Simulation summary

r2SCAN+rVV10//rev-vdW-DF2 gives the reaction Ni(tmeda)(C2H5)Cl* → Ni(tmeda)(C2H4)Cl* + H* on Al/Ni-terminated NiAl(110) (tmeda: tetramethylethylenediamine) (remark: this method puts whole depositions too far uphill; a bond is so stretched that an adsorbate may be little more than its pieces) a reaction energy (each species adsorbed separately) of -0.31 eV. r2SCAN+rVV10 gives HfI4 adsorbed on a-Ta2O5 (4.7 OH/nm²) (surface cell area 1.27 nm²) (remark: includes a surface proton's move; one patch of a glass that a learned potential made; the slab has a lower form) a change in the cell's dipole moment on adsorption (positive if its positive end points outward) of -1.11 e Å, a zero-point correction to the adsorption energy of 0.03 eV and a harmonic entropy of adsorption (250 °C, 1 bar) of -196 J/(mol K).